compound & space group & system & functional & remark & result \\
\hline
fcc Rh(111) / Si-terminated fluorite NiSi2(111) junction & - & bottom-to-top order, 13:7 surface-cell match, maximum strain 2%, 5° twist between close-packed rows of successive crystals & r2SCAN & this method missed its lab check; an idealized interface; it has moments that may be an artifact & work of adhesion between bottom Rh and top NiSi2 3.79 J m⁻² \\
iridium & #225 & Zn substituting for Ir at the (111) coherent twin boundary & r2SCAN & not checked against measurements & E_seg at the site nearest the fault plane, negative for binding -0.170 eV \\
MoF6 adsorbed on Si-terminated Mo5Si3(110) & - & - & detailed balance with unit sticking on optB88-vdW//rev-vdW-DF2 & the same calculation in rev-vdW-DF2 missed its lab check on binding energies & log10 k_des(200 °C) in s⁻¹ -2.7; log10 k_des(300 °C) in s⁻¹ 0.4; log10 k_des(400 °C) in s⁻¹ 2.5 \\
C14 Laves phase YRe2 & - & at the r2SCAN equilibrium geometry & r2SCAN & - & average Fermi velocity 4.46 ×10⁵ m/s \\
the gas-phase reaction Ti(OMe)4(NMe3) → Ti(OMe)4 + NMe3 & - & - & a collision-limit estimate on r2SCAN-D4//PBE0-D3(BJ) & not checked against measurements & log₁₀ of the upper-bound high-pressure-limit rate coefficient in s⁻¹ at 200 °C 12.8 \\
gas-phase dissociation TiF2(NMe2)⁺ → TiF(NMe2)⁺ + F & - & - & ωB97M-V//ωB97X-D3(BJ) & not checked against measurements & fragmentation energy at 0 K 5.44 eV \\
InGaZnO4 (amorphous, low density, 4.75 g/cm³) & - & O atom (bonded to 1 In and 2 Zn; 2.59 Å from the defect) at interstitial H (charge +1; as a hydroxyl; nearest metals Zn at 2.4 Å, In at 2.5 Å, Zn at 2.6 Å, Ga at 3.3 Å and Ga at 3.7 Å) & r2SCAN & not checked against measurements; a learned potential made the glass; without the cell's charged background, about 0.2 eV higher per unit of positive charge; with the core hole its sign may differ & initial-state ΔBE(O 1s) vs. the O mean in the defect-free film -0.44 eV; initial-state ΔBE(O 1s) vs. the same atom without the defect 0.18 eV \\
amorphous oxide with a metal composition of In:Ga:Zn = 2:1:1 & - & O atom (bonded to 1 In, 1 Ga and 2 Zn at 1.83 to 2.56 Å), quenched sample no. 4, free of defects & HSE06 on r2SCAN geometries & such values missed their lab check; a learned potential made the glass; the sign means little, as η is near 1 & NQCC C_Q for ¹⁷O -3.11 MHz \\
gas-phase ion-pair formation e⁻ + Mo(CO)5(CNMe) → Mo(CO)4(CNMe)⁻ + CO⁺ + e⁻ & - & CNMe: methyl isocyanide & ωB97M-V//ωB97X-D3(BJ) & not checked against measurements & thermodynamic threshold energy at 0 K 14.51 eV \\
beta-silicon nitride & #176 & silicon-site tin (Sn_Si), charge state -2, off-site Sn (interstitial–vacancy-like), free-carrier scattering neglected, defect concentration 1×10²⁰ cm⁻³, directionally averaged & PBEsol (partly with r2SCAN force constants) + T-matrix and Boltzmann transport & the same calculation in r2SCAN missed its lab check on dopants that give free carriers; the defect's scattering is probably a little low; this method makes the pure crystal's conductivity far too high; a defect's relative effect may be much too large & loss of lattice thermal conductivity (LTC) at 300 K 67 % \\
a-SiO2 with OH:Si = 1:6 (Si36O75H6 cell) & - & reaction Si-OH + HF → Si-F + H2O of one molecule with one Si-OH bond, mean value for 3 representative bonds & r2SCAN on r2SCAN+rVV10 geometries & the same calculation in r2SCAN+rVV10 missed its lab check on reaction energies; the glass is a bond-switching model & reaction energy ΔE (from the isolated molecule and bare glass, byproduct released as gas, negative if favorable) -0.33 eV \\
gas-phase dissociative ionization e⁻ + Te(vinyl)Cl → TeCl + C2H3⁺ + 2 e⁻ & - & - & B2GP-PLYP-D3(BJ)//ωB97X-D3(BJ) & not checked against measurements & thermodynamic threshold energy at 0 K 11.19 eV \\
zinc-blende aluminum arsenide & - & tungsten interstitial (W_i) & r2SCAN & the spin is unsure; a lower state may be missing & W local moment for q = +1 (PAW sphere) 0.68 μB \\
β-LiAg & #221 & - & HSE06 & not checked against measurements & ρ₀λ product (constant mean free path approximation) 9.59 ×10⁻¹⁶ Ω m² \\
gas-phase dissociation GeMe2 → GeMe + CH3 & - & - & r2SCAN-D4//ωB97X-D3(BJ) & not checked against measurements; a structure keeps a stray imaginary mode & ΔE_diss(0 K) 2.53 eV \\
thermal ALD of RuSi on Ru/Si-terminated CsCl-type RuSi(110) from Ru(chd)(CO)3, then SiH3Cl & - & doses: 10 Pa for 2 s then 100 Pa for 10 s, with 5 s purges, chd: 1,3-cyclohexadiene & a mean-field microkinetic model on rev-vdW-DF2 (worse than guessing on published processes) & this model missed its lab check; growth from the precursor alone may be false; the model has no sink for the precursor's carbon, so any that stays limits growth; some by-products' volatility is assumed; saturation is unsure, as dense layers rebuild the surface; unlimited, CVD-like growth from an endless supply of gas, off the film's composition, with solid SiC favoured & net Ru gain per ALD cycle at a substrate temperature of 400 °C 0.74 atoms/nm²; net Si gain per ALD cycle at a substrate temperature of 400 °C 1.1 atoms/nm² \\
SiI4 adsorption complex on clean Co(0001) & - & coverage 1.19 per nm², reacted: split into Si (on Co) and 4 × I (on Co), 4 I-Si bonds opened & rev-vdW-DF2 & - & min. d(Si–Co), adsorbate Si to surface Co 2.23 Å \\
wurtzite AlN alloyed with Zn and Sn at 4.17% and 4.17% of the cation sites, respectively & - & fully relaxed, single Al44Zn2Sn2N48 SQS, single domain & LDA & not checked against measurements & stress-form piezoelectric constant (e33) 1.61 C/m2; stress-form piezoelectric constant (e31) -0.66 C/m2; stress-form piezoelectric constant (e15) -0.38 C/m2; effective thin-film piezoelectric coefficient e31,f -1.15 C/m2 \\
N on O's site in amorphous In-Ga-Zn oxide (In:Ga:Zn = 4:2:3) & - & at an O site originally bonded to Zn at 1.90 Å, In at 2.05 Å, In at 2.19 Å & r2SCAN & a learned potential made the glass; not checked against measurements, and a related check on crystals missed; the RPA puts such levels lower in energy; one site in one model; may include the glass's own relaxation & (+1/−1) CTL below the CBM 0.33 eV \\
transition state in the aqueous cleavage of the Ge-Ge bond of GeH2(GeH3)-GeH3 (a cluster model of germanium) by HF2⁻ & - & 3 further explicit waters, etchant at 1 mol/L, direct path with no adduct; at this point: Ge-F forms, Ge-Ge breaks and H transfer & B3LYP-D4/C-PCM & - & r(Ge–Ge_leaving) 2.887 Å; magnitude of the imaginary wavenumber 93 cm^-1; incipient Ge–F bond length 1.986 Å; ∠(forming bond, bond to LG) 170 degrees \\
TiO2 in the rutile structure & - & (100) film clamped to the lattice of SnO2, space group Pnn2, the ideal rutile cell's axes & LDA & not checked against measurements; undoped rutile TiO2 comes out much too soft & average polar shift of Ti in the a direction 0.000 Å; average polar displacement of Ti along b 0.000 Å; mean polar off-centring of titanium along the c axis 0.286 Å \\
SiMe3(NHSiMe3) adsorbed on bare Si0.5Ge0.5(100), with buckled dimers (p(2×2)) & - & molecular adsorption, coverage 0.82 nm⁻² & r2SCAN+rVV10 & one random arrangement of the alloy & Bader net charge on the adsorbed molecule or its fragments -0.07 e; adsorption-induced change in vacuum level, ΔE_vac -1.39 eV \\
the gas-phase ion-pair formation e⁻ + MnO → Mn⁺ + O⁻ + e⁻ & - & - & r2SCAN-D4//ωB97X-D3(BJ) & not checked against measurements & thermodynamic threshold energy at 0 K 10.29 eV \\
HfP2 & Pnma & r2SCAN structure, axes b < a < c & PBEsol + Boltzmann transport with a constant mean free path & the same calculation in r2SCAN missed its lab check; the mean Hall coefficient's sign depends on the scattering that is assumed; so anisotropic that a polycrystal's value can lie far from the mean & effective carrier density derived from the magnitude of the averaged Hall coefficient at 295 K 0.735 ×10²² cm⁻³; Hall mobility at 295 K divided by the mean free path in nm 1.38 cm2/V·s \\
SiH2I2 adsorbate on the silicon-terminated (111) face of TiSi2 in the C54 structure & - & - & detailed balance with unit sticking on rev-vdW-DF2 & this method missed its lab check on binding energies; a pose with a barely broken bond is lower; some starts fell apart, so it may be short-lived & log10 k_des(200 °C) in s⁻¹ 11.8; log10 k_des(300 °C) in s⁻¹ 12.6; log10 k_des(400 °C) in s⁻¹ 13.1 \\
unsupported (100) nanosheet comprising 6 cationic layers of antipolar Pbca-ZrO2 & - & indexed with a = 10.1 Å, b = 5.3 Å, c = 5.1 Å, 2 × (O → 2 F) per 27 Å² surface cell on each side & one-shot HSE06 on r2SCAN+rVV10 orbitals and geometries & not checked against measurements; the k-mesh can miss a band edge & EA (bulk band edge, mean of both faces) 3.27 eV \\
amorphous-phase Si4O5N2 & - & reaction Si-O + NH3 → Si-NH2 + H-O of one molecule with one Si-O bond, at one 1.67 Å bond picked for a low transition state and for a low product, with the attacked Si bonded to 3 O and 1 N, and the leaving O to 2 Si at an angle of 91° to the bond, before the molecule comes & r2SCAN+rVV10 & a learned potential made the glass & atoms-in-molecules (AIM) charge on the Si undergoing attack 3.21 e; Bader effective charge of the departing O atom -1.62 e \\
amorphous WSi2 & - & - & r2SCAN & not checked against measurements; a learned potential made the glass & density 9.02 g/cm³; rough bulk modulus 180 GPa \\
Au2InGa2 & #194 & at the r2SCAN equilibrium geometry & LAK & - & G/A (ballistic) across (0001) 0.471 ×10¹⁵ S/m²; G/A (ballistic) across (10-10) 0.668 ×10¹⁵ S/m²; G/A (ballistic) across (11-20) 0.679 ×10¹⁵ S/m²; G/A (ballistic) across (10-11) 0.656 ×10¹⁵ S/m² \\
bare Al(111) & - & surface Al atom (bonded to 9 Al, and to Cl of the adsorbate; 0.2 Å above the adsorbate-free surface's top heavy atom; one of 2 alike) beside intact adsorbed AlCl3, coverage 0.91 per nm² & r2SCAN on r2SCAN+rVV10 geometries & - & atoms-in-molecules (AIM) charge on Al in the ground state 0.41 e; Bader atomic charge q(Al) in the core-hole final state, hole charge counted -0.84 e \\
amorphous-phase Si2N2O & - & reaction Si-N + HF → Si-F + H-N of one molecule with one Si-N bond, at one 1.73 Å bond picked for a low transition state, with the attacked Si bonded to 3 O and 1 N, and the leaving N to 3 Si at angles of 116° and 123° to the bond, in the product & r2SCAN+rVV10 & a learned potential made the glass; the attacked bond doesn't fully break & atoms-in-molecules (AIM) charge on the Si undergoing attack 3.24 e; Bader effective charge of the departing N atom -2.04 e; partial charge (Bader) on the molecule's F -0.88 e; transferred-H Bader charge 0.50 e \\
polar orthorhombic (Pca21) ZrO2 with Y on 6.25% of the cation sites and compensating vacancies on 1.56% of the O sites, with the dopants filling adjacent cation planes in turn, normal to the polar phase's b axis & - & stress-free, Zr30Y2O63 cell & r2SCAN & not checked against measurements & calculated bandgap energy (counting any defect levels) 3.86 eV \\